| compound | symmetry | system | functional | VBM depth below vacuum [eV] |
|---|---|---|---|---|
| InGeTe3 | P-31m | sheet, 4 layers | HSE06+D3(BJ) | 5.63 |